Simulation summary

Q: What does ωB97M(2) with measured sublimation enthalpies give for the reaction 1/3 [CuCl]3(g) + 1/2 chd(g) → Cu(s) + 1/2 C6H6(g) + HCl(g) (chd: 1,3-cyclohexadiene) (remark: the same calculation in ωB97M-V missed its lab check)?
A: The ΔH(298 K) of reaction is -0.01 eV.

Q: What does ωB97M-V with measured sublimation enthalpies give for the reaction Ni(acac)2(g) + 8 O2(g) → Ni(s) + 10 CO2(g) + 7 H2(g) (acac: acetylacetonate) (remark: this method missed its lab check)?
A: The ΔH(298 K) of reaction is -32.20 eV.

Q: What does CCSD(T) with measured sublimation enthalpies give for the overall reaction WF6(g) + 6 Zn(C2H5)2(g) → W(s) + 6 Zn(C2H5)F(g) + 6 C2H4(g) + 3 H2(g)?
A: The ΔH(298 K) of reaction is 3.73 eV.

Q: What does ωB97M(2) with measured sublimation enthalpies give for the reaction Rh(cod)Cp(g) + 5/4 CH3OH(g) → Rh(s) + 13/8 cod(g) + 5/4 HCHO(g) (cod: 1,5-cyclooctadiene) (remark: the same calculation in ωB97M-V missed its lab check)?
A: The ΔH(298 K) of reaction is 1.04 eV.